First-principles data

Task: estimate the LDA result for Al3Se3S in R-3m (remark: doubtful: it includes the strain energy of another functional's geometry).
Answer: heat of formation -0.81 eV/atom

Q: What does HSE06 give for ordered Sn0.0625Ge0.75Si0.1875 in Pm?
A: The calculated minimum direct energy gap is 0.630 eV.

Task: estimate the r2SCAN result for Sr2TiO3F2 in P4/nmm.
Answer: directionally averaged hole effective mass (harmonic mean) 1.465 m₀

Q: What does PBEsol give for Sc2MnCdC in P4/mmm?
A: The magnetization M is 0.00 μ_B/atom.

Task: estimate the r2SCAN result for In6NSb5 in Pmmm.
Answer: heat of formation 0.32 eV/atom

Q: What does mBEEF give for CoNi5S8 in F-43m?
A: The calculated band gap is 0.00 eV.

Q: What does HSE06+D3(BJ) give for ZrV3S5Te3 in P3m1?
A: The calculated band gap is 0.00 eV.

Q: What does vdW-DF2 give for Nb2Ir2GaBi in I-42d (cell parameters taken from Nb2Co2GaBi)?
A: The calculated minimum direct energy gap is 0.390 eV.

Task: estimate the PET-MAD-S 1.6 (machine-learned potential) result for body-centered cubic Mo (-1.5% biaxial strain parallel to (111)).
Answer: strain energy per atom 7.336 meV atom⁻¹ and mean in-plane normal stress in the tension-positive convention -4.904 GPa

Q: What does r²SCAN+rVV10 give for ordered W0.5Mo0.5Te2 in Amm2 (remark: doubtful)?
A: The directionally averaged hole effective mass (harmonic mean) is 1.450 m₀.

Q: What does PET-MAD-S 1.6 (machine-learned potential) give for Pd7Ge2Si2 in P3m1?
A: The heat of formation is -0.42 eV/atom.

Task: estimate the N12 result for HfTaSeTe3 in Pm (-1% biaxial strain parallel to (001)).
Answer: density of states N(E) averaged over approximately EF ± 0.2 eV 0.470 states/eV per atom